| Compound | Symmetry | Case | Theory | D(E) averaged from about 0.4 eV below to about 0.4 eV above EF [states/eV per atom] |
|---|---|---|---|---|
| (10-10) hexagonal close-packed aluminum surface | - | 4.9 Å film | MS2 | 0.473 |
| TaMoCN | P-6m2 | - | r²SCAN | 0.460 |